Compound & System & Functional & Remark & Result \\
\hline
HfS$_{2}$-supported HfSSe layer (Se-Hf-S bottom to top) in AbC BcA registry & anion positions in capital letters, lowest plane first, strained to remove the lattice mismatch & rev-vdW-DF2 & not checked against measurements; sensitive to the choice of valence shells & energy difference ΔE from the AbC AbC configuration 27.11 meV per unit cell; interlayer gap Δz between the interfacial atomic planes 3.144 Å \\
ZrSSe-on-ZrS$_{2}$ heterobilayer at a fractional upper-layer shift of 5/12 of the long unit-cell diagonal from the AbC CaB registry, ZrSSe ordered Se-Zr-S bottom to top & bottom-up stacking notation with anions in capitals, lattice-matched by strain, the AbC AbC registry lies at 1/3 & r²SCAN+rVV10 & not checked against measurements & energy difference ΔE from the AbC AbC configuration 11.82 meV per unit cell; interlayer gap Δz between the interfacial atomic planes 3.118 Å; dipole potential step (upper vacuum relative to lower vacuum) 52.5 mV \\